Calculated properties

[r²SCAN + SOC] Ge1 Hf1 Mn1 [No. 189]: Hf orbital moment for magnetization along the c axis = -0.042 Bohr magnetons, Mn orbital moment for magnetization along the c axis = 0.022 Bohr magnetons, Hf orbital magnetic moment (spin quantization axis along a) = -0.040 Bohr magnetons, Mn orbital magnetic moment (spin quantization axis along a) = 0.021 Bohr magnetons
[r²SCAN + SOC] As4 Se7 Sn1 [No. 164], holes (remark: The undoped crystal's own electrons and holes change the coefficient by 10 μV/K or more up to 10¹⁸ per cm³ at 300 K, up to 10¹⁹ at 600 K and up to 10²⁰ at 900 K, and the second set's often at heavier doping and lower temperature too. Those values, of which some even have their sign reversed, hang on the gap, and on giving electrons and holes the same relaxation time. r2SCAN usually makes a gap too narrow. HSE06 gives these bands a gap of 0.42 eV): Seebeck coefficient S at T = 600 K and doping concentration 1e+18 cm⁻³ = -30 μV K⁻¹
[r²SCAN + SOC] Mn3 Ni12 Ta1 [No. 123]: Ta orbital moment for magnetization along the c axis = 0.005 Bohr magnetons, Ta orbital magnetic moment (spin quantization axis along a) = 0.010 Bohr magnetons
[DFT-r2SCAN] Ir1 Nb1 Ta2 [No. 40]: magnitude of the Ir quadrupole coupling constant = 39.9 MHz, highest zero-field quadrupole resonance frequency of the Ir nuclei = 21.2 MHz
[r²SCAN with HSE06 band edges] kieserite (MgSO4·H2O), vacant hydrogen site (Va_H): (1+/0) CTL above the VBM = 0.65 eV, (1+/0) CTL below the CBM = 7.02 eV
[r²SCAN+U] Co1 Cu1 La2 O6 [No. 14]: electron occupation of the 5d subshell per lanthanum atom = 1.1, lanthanum 5d band centre (filled states only, valence band top at zero) = -3.09 eV, electron occupation of the 4f subshell per lanthanum atom = 0.2, lanthanum 4f band centre (filled states only, valence band top at zero) = -2.20 eV, electron occupation of the 3d subshell per copper atom = 9.0, copper 3d band centre (filled states only, valence band top at zero) = -4.67 eV
[DFT-r2SCAN] La1 Pt2 [No. 191]: electric field gradient Vzz at Pt = 17.7 ×10²¹ V/m², electric field gradient asymmetry η at the platinum nucleus = 0.00
[DFT-r2SCAN] B6 Ni20 Zr3 [No. 225]: lowest plasmon frequency = 17.91 eV
[DFT-r2SCAN] Ag1 Br2 F4 Ir1 [No. 2]: Néel temperature TN = 46 K, magnetic ordering temperature in the mean-field approximation = 59 K, energy span of the magnon dispersion = 27 meV
[DFT-r2SCAN] Ir1 Rh1 Sn4 Sr2 [No. 38]: electric field gradient asymmetry η at the rhodium nucleus = 0.14, electric field gradient Vzz at Ir = -11.2 ×10²¹ V/m², electric field gradient asymmetry η at the iridium nucleus = 0.30, magnitude of the Ir quadrupole coupling constant = 222 MHz, highest zero-field quadrupole resonance frequency of the Ir nuclei = 112 MHz
[DFT-r2SCAN] NbWB [Cmcm]: minimum unscreened plasma energy over polarizations = 4.40 eV
[DFT-HSE06] amorphous Nb28.57O71.43, interstitial nickel (Ni_i), site-averaged (remark: this method missed its lab check; a learned potential made the glass; only 1 of 6 sites gave a value): unrelaxed charge transition level from E_VBM, +3 → +4 in the +3 geometry = -0.45 eV, vertical (Franck–Condon) +3 → +4 transition level below the CBM = 4.69 eV
[r²SCAN+rVV10] NbI3 (niobium triiodide) [No. 15]: Pugh's ductility index (B/G) = 1.38, longitudinal sound velocity vL = 2.24 km/s, transverse speed of sound = 1.36 km/s, mean sound velocity vm = 1.50 km/s, Debye temp. = 135 K, κL,min = 0.25 W m-1 K-1
[r²SCAN + SOC] Fe1 Ge1 Ir1 Ti1 [No. 216]: Fe orbital moment for magnetization along the c axis = 0.024 Bohr magnetons, Ir orbital moment for magnetization along the c axis = 0.020 Bohr magnetons, Fe orbital magnetic moment (spin quantization axis along a) = 0.020 Bohr magnetons
[r²SCAN + SOC] Ni3 Si1 V2 [No. 166]: magnetic anisotropy energy density = 0.17 MJ/m³, E_MCA = 0.037 meV per magnetic atom
[r²SCAN+rVV10 with HSE06 band edges] Ca2 Se3 Sr1 [No. 164], strontium self-interstitial (Sr_i), at the defect's most favorable μ limit (remark: further charges may be stable): charge-state +2 formation energy (EF at the VB maximum) = -1.10 eV, charge-state +1 formation energy (EF at the VB maximum) = 1.68 eV, charge-state 0 formation energy (EF at the VB maximum) = 4.60 eV
[r²SCAN + SOC] Mn2 Ra1 Sb2 [No. 139]: Mn orbital moment for magnetization along the c axis = 0.031 Bohr magnetons, Mn orbital magnetic moment (spin quantization axis along a) = 0.025 Bohr magnetons
[HSE06 + SOC] As1 Ca1 N1 Sr2 [No. 74]: intrinsic thermopower at 600 K = -312 μV K⁻¹, intrinsic thermopower at 900 K = -235 μV K⁻¹
[DFT-r2SCAN] Ag1 Au1 Ba1 Sr1 [No. 38], 197Au Mössbauer spectrum: Au Mössbauer ΔEQ = -1.37 mm/s, electric field gradient Vzz at Au = -12.9 ×10²¹ V/m², electric field gradient asymmetry η at the gold nucleus = 0.01
[DFT-r2SCAN] Zn4B6O12S [I-43m], at 600 K: four-phonon percentage of the total scattering rate of heat-carrying phonons = 9, percentage contribution of tunneling to thermal conductivity = 7
[r²SCAN+rVV10] Ag1 Al2 Au1 Te4 [No. 82]: electric field gradient Vzz at Au = 4.44 ×10²¹ V/m², electric field gradient asymmetry η at the gold nucleus = 0.00, magnitude of the Au quadrupole coupling constant = 58.8 MHz, highest zero-field quadrupole resonance frequency of the Au nuclei = 29.4 MHz
[DFT-r2SCAN] Pr3 Si2 [No. 127]: electric field gradient Vzz at Si = 2.33 ×10²¹ V/m², electric field gradient asymmetry η at the silicon nucleus = 0.40
[r²SCAN+rVV10] NaLiPb2Br6 [R3]: rms vibrational amplitude of bromine in the c direction at 298 K = 0.184 Å, 298 K rms displacement ⟨u_⊥c²⟩^(1/2) of bromine atoms = 0.175 Å
[DFT-r2SCAN] SiO2 [I-42d], at 300 K: lattice thermal conductivity κL in the a direction = 18 W m-1 K-1, phonon thermal conductivity along b = 18 W m-1 K-1, κL along c = 14 W m-1 K-1 [experiment: SiO2 (phase not stated): thermal conductivity 6.21 W/(m K) (single crystal, in the basal plane, 300 K); SiO2 (α-quartz, P3121): thermal conductivity 10.4 W/(m K) (single crystal, along c, 300 K)]